{"compound": "reaction Ni(Me-amd)2(g) → Ni(s) + 2 CH3CHNCH3(g) + 2 HCN(g) + H2(g)", "system": "Me-amd: N,N'-dimethylacetamidinate", "method": "rev-vdW-DF2", "remark": "this method missed its lab check, putting depositions too far uphill", "electronic reaction energy [eV]": 2.90, "reaction free energy with each gas at 1 bar (200 °C) [eV]": -0.43, "reaction free energy with each gas at 1 bar (300 °C) [eV]": -1.02, "reaction free energy with each gas at 1 bar (400 °C) [eV]": -1.61}
{"compound": "reaction of 3 ZrI4, 2 SiCl4 and 6 H2, all gaseous, to give solid ZrSi2 plus 2 ZrCl4 and 12 HI in the gas phase", "method": "r2SCAN+rVV10//rev-vdW-DF2", "remark": "this method missed its lab check, putting depositions too far uphill", "electronic reaction energy [eV]": 8.98, "reaction free energy with each gas at 1 bar (200 °C) [eV]": 6.31, "reaction free energy with each gas at 1 bar (300 °C) [eV]": 5.83, "reaction free energy with each gas at 1 bar (400 °C) [eV]": 5.36}
{"compound": "reaction 10 Ti(CH3)Cl3(g) + Si2Cl6(g) + 5 H2(g) → TiSi2(s) + 9 TiCl4(g) + 10 CH4(g)", "method": "r2SCAN+rVV10//rev-vdW-DF2", "remark": "this method missed its lab check, putting depositions too far uphill", "electronic reaction energy [eV]": -10.97, "reaction free energy with each gas at 1 bar (200 °C) [eV]": -10.68, "reaction free energy with each gas at 1 bar (300 °C) [eV]": -10.81, "reaction free energy with each gas at 1 bar (400 °C) [eV]": -10.89}
{"compound": "reaction MoCp2Cl2(g) + 2 CH3CH2OH(g) → Mo(s) + 2 CpH(g) + 2 CH3CHO(g) + 2 HCl(g)", "method": "r2SCAN+rVV10//rev-vdW-DF2", "remark": "this method missed its lab check, putting depositions too far uphill", "electronic reaction energy [eV]": 3.42, "reaction free energy with each gas at 1 bar (200 °C) [eV]": 0.62, "reaction free energy with each gas at 1 bar (300 °C) [eV]": 0.14, "reaction free energy with each gas at 1 bar (400 °C) [eV]": -0.34}
{"compound": "reaction Ir(hfac)(CO)2(g) + 1/2 N2H4(g) → Ir(s) + 2 CF3CHO(g) + HCN(g) + 2 CO(g)", "system": "hfac: hexafluoroacetylacetonate", "method": "RPBE//rev-vdW-DF2", "remark": "this method missed its lab check, putting depositions too far uphill", "electronic reaction energy [eV]": 2.69, "reaction free energy with each gas at 1 bar (200 °C) [eV]": -0.50, "reaction free energy with each gas at 1 bar (300 °C) [eV]": -1.09, "reaction free energy with each gas at 1 bar (400 °C) [eV]": -1.68}
{"compound": "reaction Co(Me-amd)2(g) + 2 Al(CH3)3(g) → Co(s) + 2 Al(Me-amd)(CH3)2(g) + C2H6(g)", "system": "Me-amd: N,N'-dimethylacetamidinate", "method": "RPBE//rev-vdW-DF2", "remark": "this method missed its lab check, putting depositions too far uphill", "electronic reaction energy [eV]": -4.36, "reaction free energy with each gas at 1 bar (200 °C) [eV]": -3.82, "reaction free energy with each gas at 1 bar (300 °C) [eV]": -3.74, "reaction free energy with each gas at 1 bar (400 °C) [eV]": -3.65}
{"compound": "the reaction 2 Ni(Me-amd)2(g) + 3 SiH2I2(g) → Ni2Si(s) + 2 SiI3N(C(CH3)(NCH3))(CH3)(g) + 2 HMe-amd(g) + 2 H2(g)", "system": "HMe-amd: N,N'-dimethylacetamidine, Me-amd: N,N'-dimethylacetamidinate", "method": "optB88-vdW//rev-vdW-DF2", "remark": "this method missed its lab check, putting depositions too far uphill", "electronic reaction energy [eV]": -5.54, "reaction free energy with each gas at 1 bar (200 °C) [eV]": -5.58, "reaction free energy with each gas at 1 bar (300 °C) [eV]": -5.64, "reaction free energy with each gas at 1 bar (400 °C) [eV]": -5.70}
{"compound": "reaction 2 WOF4(g) + 3/2 SiH4(g) → W(s) + WO2F2(g) + 3/2 SiF4(g) + 3 H2(g)", "method": "r2SCAN+rVV10//rev-vdW-DF2", "remark": "this method missed its lab check, putting depositions too far uphill", "electronic reaction energy [eV]": -4.68, "reaction free energy with each gas at 1 bar (200 °C) [eV]": -5.72, "reaction free energy with each gas at 1 bar (300 °C) [eV]": -5.92, "reaction free energy with each gas at 1 bar (400 °C) [eV]": -6.13}